Computed values

At the r²SCAN level, Co2B (space group I4/mcm, no. 140) shows a reflectance dip wavelength of 490 nm and a reflectance at the local minimum of the reflection spectrum of 49 %. At the r²SCAN level, Cu4CaSb2 (space group R-3m, no. 166) shows a reflectance dip wavelength of 470 nm and a reflectance at the local minimum of the reflection spectrum of 45 %. At the r2SCAN+rVV10 level, GaCu4Te5 (space group R3m, no. 160) shows a reflectance dip wavelength of 540 nm and a reflectance at the local minimum of the reflection spectrum of 15 %. According to r²SCAN, WSc2Si2 (space group P4/mbm, no. 127) has a reflectance dip wavelength of 700 nm and a reflectance at the local minimum of the reflection spectrum of 44 %. At the r²SCAN level, ScPdZn3 (space group Pm-3m) shows a reflectance dip wavelength of 430 nm and a reflectance at the local minimum of the reflection spectrum of 36 %. According to r²SCAN, Ir (space group P63/mmc) has a reflectance dip wavelength of 480 nm and a reflectance at the local minimum of the reflection spectrum of 71 %. At the r²SCAN level, Ba2B12H12 (space group Fm-3) shows a reflectance dip wavelength of 430 nm and a reflectance at the local minimum of the reflection spectrum of 3 %. According to r²SCAN, In4Ni2MgY (space group Amm2, no. 38) has a reflectance dip wavelength of 670 nm and a reflectance at the local minimum of the reflection spectrum of 52 %. At the r²SCAN level, BiAu9Ca2 (space group R-3m, no. 166) shows a reflectance dip wavelength of 540 nm and a reflectance at the local minimum of the reflection spectrum of 56 %. At the r²SCAN level, Ta2VC2 (space group R-3m) shows a reflectance dip wavelength of 620 nm and a reflectance at the local minimum of the reflection spectrum of 49 %. According to r²SCAN, In4PdIrSr2 (space group Amm2, no. 38) has a reflectance dip wavelength of 550 nm and a reflectance at the local minimum of the reflection spectrum of 46 %. According to r²SCAN, Ga4Pd2Y3 (space group C2/m, no. 12) has a reflectance dip wavelength of 400 nm and a reflectance at the local minimum of the reflection spectrum of 41 %.